{"compound": "ScWP", "space_group": "Pnma", "method": "DFT (r2SCAN)", "formation energy [eV atom⁻¹]": -0.89}
{"compound": "Bi3LaO6", "space_group": "C2", "method": "r2SCAN+rVV10", "calculated energy band gap [eV]": 2.42}
{"compound": "Fe2NbSn", "space_group": "Fm-3m", "method": "DFT-PBEsol", "magnetic moment per atom [Bohr magnetons per atom]": 0.00}
{"compound": "AuMoN", "space_group": "P4/nmm", "method": "DFT (r2SCAN)", "calculated energy band gap [eV]": 0.00}
{"compound": "AlNb4O10", "space_group": "P42/mnm", "method": "DFT (r2SCAN)", "remark": "the magnetic order is undecided", "magnetic moment per atom [Bohr magnetons per atom]": 0.07}
{"compound": "B2Co5Nb3", "space_group": "P4/mbm", "method": "DFT (r2SCAN)", "average volume per atom [Å³/atom]": 11.6}
{"compound": "Sn4As2Se", "space_group": "I4/mmm", "method": "r2SCAN+rVV10", "magnetic moment per atom [Bohr magnetons per atom]": 0.00}
{"compound": "Y2VTe5", "space_group": "P-1", "method": "r2SCAN+rVV10", "volumetric mass density [g/cm3]": 5.68, "decomposition energy (negative if stable) [meV per atom]": 67, "cohesive energy per atom [eV atom⁻¹]": 4.46, "N(E_F) [per eV per atom]": 0.18}